Formula  Space group  Method  Energy of formation [eV per atom]
trigonal Ta6CN2  P-31m  DFT-PBEsol  -0.9
orthorhombic Cd2Hg2SeTe3  Pmm2  PET-OMat-S (machine-learned potential)  -0.3